Calculated properties

Crystal; Symmetry; Method; Remark; Result
tetragonal Li3Cl2I; I4/mmm; GGA-PBEsol; -; hole mass (harmonic mean over directions) 0.614 m_e
orthorhombic MoW2O9; Cmmm; HSE03; doubtful: it includes the strain energy of another functional's geometry; energy of mixing from WO3 and MoO3 in the P6/mmm structure 1.129 meV/atom